First-principles data

NpPb2Cs3S6 in C2/m, #12 by r2SCAN+rVV10 → calculated smallest direct band-gap energy Eg,dir 0.83 eV, calculated band gap with SOC 0.69 eV
BaIn2Te2Se2 in Cccm by HSE06 → calculated smallest direct band-gap energy Eg,dir 2.45 eV, calculated band gap with SOC 2.14 eV, calculated direct gap Eg,dir with spin-orbit coupling included 2.37 eV
LaMg3Bi3 in P63/m by HSE06 → calculated smallest direct band-gap energy Eg,dir 0.88 eV, calculated band gap with SOC 0.31 eV, calculated direct gap Eg,dir with spin-orbit coupling included 0.43 eV
Bi3Sr5F in I4/mcm, #140 by HSE06 → calculated smallest direct band-gap energy Eg,dir 0.52 eV, calculated band gap with SOC 0.00 eV
C16H16Np in P21/c by HSE06 → calculated smallest direct band-gap energy Eg,dir 2.83 eV
Pd2TlS3 in R-3m, #166 by HSE06 → calculated smallest direct band-gap energy Eg,dir 1.67 eV, calculated band gap with SOC 1.48 eV, calculated direct gap Eg,dir with spin-orbit coupling included 1.66 eV
Lu3LaS6 in P2_1/m, #11 by HSE06 → calculated smallest direct band-gap energy Eg,dir 1.78 eV, calculated band gap with SOC 1.77 eV
CuAg2PS4 in I-4, #82 by HSE06 → calculated smallest direct band-gap energy Eg,dir 2.48 eV, calculated band gap with SOC 2.31 eV
CoMgCaF6 in P-31c, #163 by HSE06 → calculated smallest direct band-gap energy Eg,dir 5.25 eV
Np3FrO9 in P-1, #2 by r2SCAN+U → calculated smallest direct band-gap energy Eg,dir 1.37 eV, calculated band gap with SOC 0.87 eV
LiCaMnCl5 in C2/c by HSE06 → calculated smallest direct band-gap energy Eg,dir 5.94 eV
C15H14F2O3S in P-1, #2 by HSE06 → calculated smallest direct band-gap energy Eg,dir 4.91 eV, calculated band gap with SOC 4.91 eV